DFT results

crystal & space group & system & theory & remark & defect formation energy [eV] \\
\hline
thallous oxide & - & neutral Tl-site vacancy in a sheet, 36-atom supercell, O-rich conditions & r2SCAN+D3(BJ)-ATM & doubtful: it includes the strain energy of another functional's geometry & 0.65 \\
tetragonal ordered Hf$_{0.25}$Zr$_{0.75}$O$_{2}$ & P$\bar{4}$m2, #115 & neutral Zr-site vacancy (site 1 of 2), 48-atom host supercell, chemical potentials taken from the elemental phases & GGA-PBE & doubtful: it includes the strain energy of another functional's geometry & 15.80 \\
Al2Se3 & R3 & neutral Al vacancy (3-fold site), 30-atom cell, Al-rich & GGA-PBEsol & doubtful: the cell, or its vacuum, may be too small for this result & 1.96 \\
monoclinic ordered In$_{0.5}$Al$_{0.5}$As$_{0.25}$Sb$_{0.75}$ & Pm, #6 & neutral Al-on-In antisite defect (site 4 of 4), 32-atom host supercell, chemical potentials taken from the elemental phases & r²SCAN & - & -0.18 \\
NbMo2 & P-3m1 & neutral Mo-on-Nb antisite, 27-atom cell, Mo-rich & GGA-PBEsol & - & -0.13 \\
trigonal ordered In$_{0.5}$Ga$_{0.5}$N & P3m1, #156 & neutral Ga-site vacancy (site 1 of 3), 36-atom host supercell, chemical potentials taken from the elemental phases & GGA-PBE & doubtful: it includes the strain energy of another functional's geometry & 7.07 \\
CoNi2B3 & Amm2 & neutral B vacancy (site 1 of 4), 36-atom cell, from the pure elements & r²SCAN & doubtful: it includes the strain energy of another functional's geometry & 0.91 \\
HfSSe & - & neutral S-site vacancy in a sheet, 36-atom host supercell, chemical potentials taken from the elemental phases & GGA-PBEsol & doubtful: it includes the strain energy of another functional's geometry & 3.48 \\
monoclinic potassium iron selenide (KFeSe$_{2}$) & C2, #5 & neutral Se-site vacancy, 32-atom host supercell, chemical potentials taken from the elemental phases & r²SCAN & - & 2.00 \\
β-NaFeO2-type lithium gallium sulfide & - & neutral Li-on-S antisite defect (site 1 of 2), 32-atom host supercell, chemical potentials taken from the elemental phases & GGA-PBEsol & - & 2.14 \\
hexagonal MoSSe & P$\bar{6}$m2, #187 & neutral Se-on-S antisite defect, 24-atom host supercell, chemical potentials taken from the elemental phases & optB88-vdW & - & 0.54 \\
BiSnSbTe$_{4}$ & - & neutral Sn-site vacancy in a sheet, 28-atom host supercell, chemical potentials taken from the elemental phases & GGA-PBE & - & 1.48 \\